Computed values

Task: estimate the r2SCAN+rVV10 result for C$_{14}$H$_{12}$Ag$_{2}$N$_{2}$O$_{4}$ (#15).
Answer: interlayer distance in the bulk crystal 10.87 angstrom and shortest interatomic distance between layers 2.23 angstrom

Q: What does r2SCAN with HSE06 band edges give for the $\mathrm{V_{Nd}}$ defect in NdBi$_{2}$O$_{4}$Br (#123) (at the chemical potential limit most favorable to the defect) (remark: further charges may be stable)?
A: The energy of defect formation with the Fermi level at the gap centre is 5.25 eV.